AgCuAs2S2(100) slab (space group Pmn2_1), 5.8 Å film | PBE | surface energy: 0.26 J/m^2
Y2ScInN4 (space group I4/mmm), (100) surface, 4.8 Å film | PET-OMat-S (machine-learned potential) | surface energy: 0.80 J/m^2